Computed values

## tetragonal LuSc3Nb4Si4 (space group I4mm, tetragonal)
r2SCAN meta-GGA results
remark: doubtful: the cell and its end members may not have kept one structure
mixing energy relative to ScNbSi and LuNbSi in the P4/nmm structure: 2.952 meV atom⁻¹